First-principles data

| compound | case | method | remark | molecular adsorption energy (negative if bound) [eV] |
|---|---|---|---|---|
| bare Cu(111) | tricarbonyl(1,3-cyclohexadiene)ruthenium adsorbed on a full inhibitor layer of butanethiol (bound by BuSH → C4H9S* + ½ H2; 6.1 per nm²), 1.48 nm² cell | rev-vdW-DF2//r2SCAN+rVV10 | not checked against measurements | -0.34 |
| NiSi(010) (bare, space group Pnma, shortest axis b) | tetrakis(ethylmethylamido)hafnium adsorbed, 2.26 nm² periodic slab model | optB88-vdW//r2SCAN+rVV10 | not checked against measurements; the slab has a lower form | -2.52 |
| clean (110) surface of tungsten | Hf(NO3)4 adsorbed on a full inhibitor layer of butanethiol (bound by BuSH → C4H9S* + ½ H2; 6.1 per nm²), 1.48 nm² periodic slab model | r2SCAN+rVV10 | not checked against measurements; the adsorbed precursor is ionized, so this holds only at about one per cell | -0.85 |
| Si(100)-(2×1) with Cl-Si-Si-Cl surface dimers (one Cl per dimer atom) | Si3H8 adsorbed, 1.18 nm² periodic slab model | HSE06-D3(BJ)//r2SCAN+rVV10 | not checked against measurements | -0.41 |
| clean (100)-oriented TiN surface | bis(ethylcyclopentadienyl)ruthenium adsorbed on a full inhibitor layer of p-toluidine (bound by toluidine → C7H8N* + ½ H2; 5.6 per nm²), less one molecule per cell,, 1.78 nm² periodic slab model | rev-vdW-DF2//r2SCAN+rVV10 | not checked against measurements | -0.65 |
| Ru(0001) + (2×2)-O_hcp at θ = 1/4 | bis(ethylcyclopentadienyl)ruthenium adsorbed on a full inhibitor layer of butanethiol (bound by BuSH → C4H9S* + ½ H2; 5.7 per nm²), less one molecule per cell,, 1.76 nm² periodic slab model | optB88-vdW//r2SCAN+rVV10 | not checked against measurements; the reference layer relaxed to a lower form | -0.82 |
| hydroxylated monoclinic HfO2(-111) slab with a terminal OH density of 2.3 nm⁻² and a bridging OH density of 2.3 nm⁻² | tetrakis(dimethylamido)hafnium adsorbed on a full inhibitor layer of (dimethylamino)trimethylsilane (bound by SiMe3(NMe2) + H* → SiC3H9* + C2H7N; 3.1 per nm²), 1.31 nm² periodic slab model | optB88-vdW//r2SCAN+rVV10 | not checked against measurements | -0.90 |
| amorphous MoO3 slab with a surface OH density of 4.1 per nm², modeling the native oxide on molybdenum | tricarbonyl(trimethylenemethane)ruthenium adsorbed on a full inhibitor layer of pyridine (bound by pyridine → C5H4N* + H*; 2.0 per nm²), less one molecule per cell,, 1.46 nm² periodic slab model | r2SCAN+rVV10 | not checked against measurements; one patch of a glass that a learned potential made | -0.80 |